{"formula": "wet-chemical oxidation of the Ge-Ge bond in a GeH(GeH3)2-GeH3 cluster representing germanium by aqueous PAA (peracetic acid)", "case": "3 extra explicit waters, c(etchant) = 1 mol/L, oxidation in one step", "xc": "r2SCAN-D4/SMD//B3LYP-D4", "remark": "this method missed its lab check", "Gibbs energy of the transition state relative to the separated reactants (2 Ge-O bonds form, Ge-Ge breaks, O-O breaks and H transfer, 25 °C) [kJ/mol]": 89.4}
{"formula": "clean GaAs(110)", "case": "surface Ga atom (bonded to 3 As, and to N of the adsorbate; 0.4 Å below the adsorbate-free surface's top heavy atom) beside intact adsorbed HNMe2, at a coverage of 0.74/nm²", "xc": "r2SCAN+rVV10", "shortest bond length Ga-As [Å]": 2.45, "longest bond length Ga-As [Å]": 2.46, "bond length Ga-N (to the adsorbate) [Å]": 2.13}
{"formula": "monoclinic ZrO2", "sg": "#14", "case": "nitrogen–tantalum defect pair (NO–TaZr), charge -1, spin 1/2, on the O site with 4 Zr at a mean 2.21 Å, about C1 symmetry, nucleus: Zr with 7 O at 2.05 to 2.29 Å, 3.48 Å from the atom with the most spin", "xc": "DD-PBE0 on HSE06 geometries", "remark": "not checked against measurements", "quadrupole coupling eQVzz/h of ⁹¹Zr [MHz]": -21.0}
{"formula": "pristine CoSi2(111) terminated by a complete Si–Co–Si triple layer", "case": "surface Co atom (bonded to 7 Si, and to I of the adsorbate; 0.6 Å below the adsorbate-free surface's top heavy atom) beside reacted TiI4 (split into I3Ti (on Co and Si) and I (on Co and Si)), at a coverage of 0.91/nm²", "xc": "RPBE ΔSCF on r2SCAN+rVV10 geometries", "remark": "its lab check passed, but had no case like this; other products may be lower", "core-level Co 2p3/2 binding-energy shift (relative to the substrate's own line) [eV]": -0.20}
{"formula": "6.5 Cl atoms nm⁻² on initially bare Si0.5Ge0.5(100) with p(2×2) buckled dimers", "case": "removal of one surface atom as GeCl4(g), cell area 1.23 nm²", "xc": "RPBE//r2SCAN+rVV10", "remark": "not checked against measurements; an upper bound; one random arrangement of the alloy", "removal energy (at the easiest site found, with any ligands taken from the surface) [eV]": 5.11}
{"formula": "one Re atom on free-standing monolayer 1H-MoS2 with Nb in place of one Mo", "xc": "HSE06+rVV10 on r2SCAN+rVV10 geometries", "remark": "the same calculation in r2SCAN+rVV10 missed its lab check", "energy relative to the free atom (at the transition state for passing through) [eV]": -1.02, "energy relative to an adatom on the pristine sheet (at the transition state for passing through) [eV]": 0.30}
{"formula": "cubic ZnTe", "sg": "#216", "case": "tellurium-site vacancy (VTe), net spin moment: 1 μB for charge +1, 0 μB for charge 0", "xc": "DFT-r2SCAN", "remark": "one charge is never the lowest (negative U); one vibration describes it poorly; such values missed their lab check", "effective phonon energy (charge +1, along the +1/0 configuration coordinate) [meV]": 8, "Huang Rhys factor (charge 0, from the geometry of charge +1)": 65, "effective phonon energy (charge 0, along the +1/0 configuration coordinate) [meV]": 20, "emission width at 0 K (electron capture at charge +1) [eV]": 0.12}
{"formula": "reaction Ru(C2H5)Cp(CO)2* + O* → Ru(CH3CH)Cp(CO)2* + OH* on Ru(0001) precovered with 7.5 O per nm²", "case": "A = 1.59 nm²", "xc": "rev-vdW-DF2", "zero-point correction to the forward barrier [eV]": -0.16}
{"formula": "In-Ga-Zn oxide (amorphous, 1:1:4 metal atomic ratio)", "case": "O atom (bonded to 2 In and 2 Zn; 3.05 Å from the defect) (the lower in coupling of 2 such) at an O vacancy holding one H (charge -1; as H on metal; the missing O was bonded to 1 In, 1 Ga and 2 Zn; nearest metals Ga at 1.9 Å, Zn at 2.1 Å, In at 2.4 Å, Zn at 2.6 Å and In at 3.3 Å)", "xc": "DFT-r2SCAN", "remark": "such values missed their lab check; a learned potential made the glass; it may ionize in a larger cell; metals trap two of the electrons, and in HSE06 such forms are almost never as stable as charge +1", "quadrupole coupling C_Q of ¹⁷O [MHz]": 1.85, "field-gradient asymmetry η": 0.87}
{"formula": "F-terminated amorphous Al2O3 (7.2 F nm⁻²)", "case": "surface Al atom (bonded to F, H and 4 O; 1.8 Å below the adsorbate-free surface's top heavy atom) beside intact adsorbed SiHMe3, at a coverage of 0.90/nm²", "xc": "r2SCAN+rVV10", "remark": "one small patch, and a learned potential made the glass; the surface is metastable, as it has a lower form", "bond length Al-F [Å]": 1.82, "bond length Al-H [Å]": 1.82, "shortest bond length Al-O [Å]": 1.83, "longest bond length Al-O [Å]": 2.01}
{"formula": "fluorinated m-HfO2(-111) slab with 18.3 F atoms per nm² of surface", "case": "surface Hf atom (bonded to 3 O and 4 F, and to F of the adsorbate; 2.2 Å below the adsorbate-free surface's top heavy atom) beside intact adsorbed hexafluorobutadiene, at a coverage of 0.76/nm²", "xc": "r2SCAN+rVV10", "remark": "the surface is metastable, as it has a lower form", "shortest bond length Hf-O [Å]": 1.96, "longest bond length Hf-O [Å]": 2.25, "shortest bond length Hf-F [Å]": 2.03, "longest bond length Hf-F [Å]": 2.36, "bond length Hf-F (to the adsorbate) [Å]": 2.71}
{"formula": "the aqueous cleavage of the Ge-Ge bond of GeH2(GeH3)-GeH3 (a cluster model of germanium) by HF2⁻", "case": "no further explicit waters, etchant at 1 mol/L, direct path with no adduct", "xc": "B3LYP-D4/C-PCM", "remark": "this method missed its lab check; with so few waters the barrier may be far off; ωB97M-V's barriers for Ge and SiGe are far above those from measured etch rates", "Gibbs energy rise at 25 °C (between the two points that set ωB97M-V's barrier) [kJ/mol]": 147.5}